Simulation summary

* α-cristobalite SiO₂ (101) slab, OCH₃ coverage 4.9 nm⁻², etch step (*O)3Si(OCH3) + HF(g) + HF(g) → (*O)2SiF(OCH3) + *OH + HF(g) (HF breaking the Si-O back bond, with a second HF as the proton's relay), 1.63 nm² cell: r2SCAN+rVV10 lower bound on the transition state's imaginary frequency 303 cm-1
* reaction AlHF* → AlF* + H* on Al-terminated D023-ZrAl₃(110): harmonic transition-state theory on RPBE//rev-vdW-DF2 log10 of the forward rate constant in s⁻¹ (200 °C) 11.1, log10 of the forward rate constant in s⁻¹ (300 °C) 11.6, log10 of the forward rate constant in s⁻¹ (400 °C) 11.9, log10 of the backward rate constant in s⁻¹ (300 °C, per site at unit coverages) 11.8
* insertion SiH₂I₂(g) + SiF₂(g) → SiH₂ISiF₂I(g): ωB97X-D3(BJ) Hirshfeld charge on the less positive Si at the reaction site in the product 0.20 e, Hirshfeld charge on the more positive Si at the reaction site in the product 0.35 e
* NH₂_ad on the NiAl(110) facet terminated by both Al and Ni and already bearing NH at a surface density of 6.4 nm⁻², 0.94 nm² cell: rev-vdW-DF2 (remark: this method missed its lab check on clean surfaces) formation energy (against NH3(g) and H2(g)) -0.45 eV, change in adsorption energy from the clean surface (positive if weaker) 0.00 eV
* hexagonal La2O3 [P-3m1], Li on La's site, in the growth that favours it most, with chemical potentials relative to the elements of -2.42 eV for Li and -7.53 eV for La: r2SCAN with HSE06 band edges (remark: not checked against measurements) formation energy with Fermi level at valence band top (charge 0) 2.54 eV, formation energy with Fermi level at valence band top (charge -2) 5.26 eV, formation energy with Fermi level in mid gap -0.03 eV
* Ir(acac)(CO)₂(a) → Ir(acac)(CO)(a) + CO(a) over Ir(111) carrying a preadsorbed Al layer of 11.2 per nm², 1.61 nm² cell, acac: acetylacetonate: r2SCAN+rVV10//rev-vdW-DF2 (remark: the same calculation in rev-vdW-DF2 missed its lab check on clean surfaces' barriers; the surface itself rearranges; the search may have missed a lower arrangement of the layer; a lower path, on which other bonds change too, may exist; DFT didn't follow the whole path) energy of the transition state relative to the gas-phase reactant -3.73 eV
* non-crystalline Ga-Zn oxide of metal composition Ga:Zn = 5:1, H on metal at an O vacancy holding one H (charge +1): LAK on r2SCAN geometries (remark: such values missed their lab check, which had only other elements; a learned potential made the glass; some sites include a lasting rearrangement of the glass) size of the quadrupole coupling C_Q of ²H (mean over the 3 sites where it's bonded to 1 Ga and 1 Zn) 0.085 MHz
* an N vacancy with added H near the interface of SiO2 on GaN(1-100), 0.5 Å into the GaN from interface 1: TASK (remark: one site in one model; the passivant doesn't stay bonded at the defect; the same calculation in HSE06 missed its lab check) transition level above valence band of GaN (0/-1) 3.07 eV
* diamond-cubic Ge [Fd3̄m, no. 227], substitutional Co (CoGe), at the measured lattice, charge -1, spin 1, about C3v symmetry, nucleus: Ge with 4 Ge at 2.44 to 2.46 Å, 3.99 Å from the atom with the most spin, mean of 3 alike: r2SCAN on HSE06 geometries (remark: sensitive to the k-mesh; the isotropic part lacks core polarization) isotropic ⁷³Ge hyperfine coupling a -1.52 MHz, axial ⁷³Ge hyperfine coupling b (A∥ = a + 2b) 0.33 MHz
* the gas-phase silylation Ni(acac)2 + SiH2Cl2 → Ni(SiHCl2)(acac) + Hacac, Hacac: acetylacetone (enol), acac: acetylacetonate: PW6B95-D3(BJ)//ωB97X-D3(BJ) (remark: not checked against measurements; a ground state's spin is unsure) activation enthalpy at 298 K (from separated reactants, singlet path) 132.9 kJ/mol
* amorphous HfO2 with 6.7 OH per nm², band of the antisymmetric Hf-O stretch of OH bonded to two Hf (mixed with the bend of OH bonded to two Hf; symmetric Hf-O stretch of OH bonded to two Hf; 2 modes per cell) at the reacting site after the step O-H* + O-HfCl3* → (O)2HfCl2* + HCl (earlier: HfCl4 binds at O-H and loses Cl as HCl), 1.2 nm² cell: r2SCAN+rVV10 (remark: one small patch, and a learned potential made the glass; the product may have lower forms) mean length of the stretching bonds 2.118 Å, Cartesian force constant between the bond's two atoms (along the bond) 6.7 eV/Å²
* V_O–2F complex near the interface of SiO₂ on the polar Al₀.₂₅Ga₀.₇₅N faces, 1.0 Å into the amorphous SiO2 from interface 1, the metal face, (0001), of Al0.25Ga0.75N against SiO2: DFT-HSE06 (remark: one site in one model; not checked against measurements) binding energy (positive if bound) relative to 2 free F atoms (charge +1 before and after) 8.82 eV, binding energy (positive if bound) relative to 2 free F atoms (charge 0 before and after) 11.39 eV, binding energy (positive if bound) relative to 2 free F atoms (Fermi level at the CBM of Al0.25Ga0.75N) 11.39 eV
* clean (100)-oriented TiN surface, Ru atom (bonded to 8 C) of intact adsorbed RuCpEt(CO)2, coverage 0.86 per nm²: PBEsol ΔSCF on r2SCAN+rVV10 geometries (remark: not checked against measurements; less sure for a transition metal in a compound) core-level Ru 3d5/2 binding-energy shift (relative to Ru bonded to 8 C in gaseous RuCpEt(CO)2, after adding the adsorbate-free surface's work function) -3.22 eV
* H₂O₂ cleavage of the In-N bond in In(NH₂)₂(NH₃)-NHIn(NH₂)₂(NH₃), a cluster model of InN, in aqueous solution, with the O-O bond of H₂O₂ left intact, 3 further explicit waters, etchant at 1 mol/L, a path on which the metal first binds the new group: LC-ωPBE-D3(BJ)/SMD//B3LYP-D4 (remark: this method missed its lab check; includes the metal's uptake of water; the metal may hold too few waters; forms with a further bridge, which can be much lower, were left out) Gibbs energy of the reactant complex relative to the separated reactants (25 °C) -204.7 kJ/mol, Gibbs energy of the first transition state relative to the separated reactants (In-O forms, 25 °C) -188.0 kJ/mol, Gibbs energy of the intermediate relative to the separated reactants (with the bond whole and a new group other than water on the metal, 25 °C) -217.7 kJ/mol, Gibbs energy of the second transition state relative to the separated reactants (In-N breaks, 25 °C) -171.5 kJ/mol, Gibbs energy of the product complex relative to the separated reactants (25 °C) -198.4 kJ/mol
* non-crystalline In-Zn oxide of metal composition In:Zn = 1:1, In atom (bonded to 6 O; 3.51 Å from the defect) at interstitial H (charge -1; as H on metal; nearest metals In at 1.8 Å, In at 2.7 Å, Zn at 2.9 Å, In at 2.9 Å and Zn at 3.5 Å): LAK on r2SCAN geometries (remark: such values missed their lab check, which had only other elements; a learned potential made the glass; the structure isn't a minimum in HSE06; usually not the lowest form at this charge) quadrupole coupling C_Q of ¹¹⁵In 91 MHz
* pristine Si₀.₅Ge₀.₅(100) in the p(2×2) asymmetric-dimer configuration, one impact of a neutral 5 eV H atom, incident along the normal, on a line that passes 0.80 Å from Ge at the top and 1.81 Å from Ge 1.5 Å below the top, slab at 0 K, at the moment of the greatest force on the projectile: r2SCAN+rVV10 on r2SCAN geometries (remark: not checked against measurements; one trajectory, not a mean) potential energy (relative to the slab at rest and the projectile far away) 2.43 eV